When AgAsO2 (space group No. 12) is calculated with HSE06@PBE, the calculated smallest direct gap is 3.323 eV.